β-gallium oxide [C2/m], Li_Ga–H_i center, charge -1, on the Ga site with 4 O at 1.84 to 1.87 Å, atom: Li with 4 O at 1.82 to 2.05 Å, part of the defect
functional: r2SCAN ΔSCF
remark: such values missed their lab check, which had only other elements
Li 1s XPS chemical shift vs. Li on the Ga site (q = -2): -0.15 eV
initial-state contribution to the Li 1s core-level shift relative to substitutional Li on the Ga site in charge state -2: 0.00 eV
final-state relaxation contribution to the Li 1s BE shift (reference: Li on the Ga sublattice at charge -2): -0.15 eV